formula & symmetry & case & method & remark & result \\
\hline
Au$_{12}$AgZn$_{3}$ & #123 & neutral Au vacancy defect (v$_{\mathrm{Au}}$) (site 4 of 5), 32-atom supercell & DFT (r2SCAN) & - & N(E) within ~0.4 eV of E$_{F}$ 0.276 states/eV per atom \\
Ba4Cd2AsP3 & Cm & - & DFT (r2SCAN) & - & ΔE$_{mix}$ vs. Ibam Ba$_{2}$CdAs$_{2}$ and Ibam Ba$_{2}$CdP$_{2}$ 1.328 meV/atom \\
Ta$_{2}$NbAsP$_{2}$ & #38 & (010) slab, 19.9 Å thick layer & hybrid DFT (HSE06) & - & WF 4.26 eV \\
Ra$_{2}$YMoO$_{6}$ & #225 & (110) slab, 8.9 Å thick layer & hybrid DFT (HSE06) & doubtful: it includes the strain energy of another functional's geometry & surface formation energy 1.07 J m-2 \\
Ta$_{2}$CrFe$_{2}$Ru & #12 & - & DFT (r2SCAN) & doubtful & ΔE$_{f}$ -0.05 eV per atom \\
ZrInSeS & R3m & - & rev-vdW-DF2 & - & N(E) within ~0.4 eV of E$_{F}$ 0.420 states/eV per atom \\
Sr2GdO4 & Pbam & (010) surface, 5.0 Å film & hybrid DFT (HSE06) & - & IP 4.35 eV \\
D03 Fe$_{3}$Al & - & Ag substitutional on Fe (Ag$_{\mathrm{Fe}}$) (next to 8 Fe), substituted fraction x = 1/24 & AM05 & doubtful: it includes the strain energy of another functional's geometry & energy of substitution 1.66 eV \\
Ba$_{2}$La$_{2}$NiTe$_{2}$O$_{12}$ & #148 & neutral La vacancy defect (v$_{\mathrm{La}}$), 38-atom supercell & DD-RSH-CAM & - & calculated largest eigenvalue gap in the neighborhood of the Fermi level 2.481 eV; calculated gap between the highest occupied and lowest unoccupied levels 1.318 eV; total spin magnetic moment of the cell 7 Bohr magnetons; largest local spin magnetic moment μ$_{spin}$ 1.873 Bohr magnetons \\
Cs2HfCl4Br2 & C2/m & - & DFT (PBEsol) & without LO-TO splitting & highest phonon wavenumber at q = 0 (without LO–TO splitting) 304 cm-1 \\
Mg$_{2}$LaNbN$_{4}$ & #31 & Ba substitutional on La (Ba$_{\mathrm{La}}$), substituted fraction x = 1/4 & DFT (r2SCAN) & - & calculated largest eigenvalue gap in the neighborhood of the Fermi level 2.496 eV; calculated gap between the highest occupied and lowest unoccupied levels 0.069 eV \\
Fr$_{3}$Cu$_{3}$As$_{2}$ & #166 & Ge substitutional on As (Ge$_{\mathrm{As}}$), substituted fraction x = 1/8 & ωB97X & doubtful & calculated largest eigenvalue gap in the neighborhood of the Fermi level 4.955 eV \\
TiHf$_{6}$Zr$_{2}$ & #38 & - & DFT (r2SCAN) & - & N(E) within ~0.4 eV of E$_{F}$ 0.891 states/eV per atom; ΔE$_{mix}$ vs. P6/mmm TiZr$_{8}$ and P6/mmm TiHf$_{8}$ -11.30 meV/atom \\
SrCaGe & #216 & - & DFT (r2SCAN) & - & hole conductivity effective mass (directional harmonic mean) 0.629 m0 \\
ZrTiZnGa & I-4m2 & V substituting for Zr, 1 in 8 & DFT (r2SCAN) & - & N(E) within ~0.4 eV of E$_{F}$ 0.719 states/eV per atom \\
MgRhNiIn & #216 & (110) slab, 6.6 Å thick layer & DFT (PBEsol) & - & surface formation energy 1.44 J m-2 \\